Computed values

Crystal  System  Method  Remark  +2/+1 CTL referenced to the VBM of amorphous La2O3 [eV]  +1/0 CTL referenced to the VBM of amorphous La2O3 [eV]
O vacancy with 2 added H atoms near the amorphous La2O3/amorphous SiO2 interface  in the amorphous La2O3, 1.8 Å away from interface 1  HSE06  one site in one model; a metastable level; includes a wider rearrangement of the stack; this method missed its lab check  4.00  2.68